First-principles data

Crystal	Symmetry	Case	Theory	Remark	min. optical phonon freq. at Γ (imag. as negative) [cm⁻¹]
tetragonal SnZn₂PSb	#99	-	PET-OMat-S (machine-learned potential)	-	24.80
trigonal InGaAlSb₃	#156	-	GGA-PBEsol	-	33.56
BaSrAl8	Cmmm	+1.6% uniaxial strain along [100], other dimensions held	GGA-PBE	-	54.98
zinc-blende cadmium telluride	-	under biaxial strain of -2.4% in the (001) plane	bond-order (force field)	-	188.3
cubic Ba₂ZrFeO₆	#225	-	MACE-MPA-0 (machine-learned potential)	-	108.1
orthorhombic Pb₃Zr₂TiO₉	#38	-	MACE-MPA-0 (machine-learned potential)	-	-84.93
hcp Al	P63/mmc	+1% biaxial strain in the (0001) plane, other dimensions held	rVV10	-	137.4
tetragonal BaTiO3	P4mm	+1% uniaxial strain along [100]	SevenNet-l3i5 (machine-learned potential)	-	-203.1
hexagonal AgBGe	#194	-	PET-OMAD-S (machine-learned potential)	-	-67.53
CoNi3Ge2Si2	Pmm2	-	PET-OMat-S (machine-learned potential)	doubtful	56.52
monoclinic hafnium diselenide	#14	-	r²SCAN	-	51.57
orthorhombic Ga₄P₂AsSb	#38	-	r²SCAN	-	53.08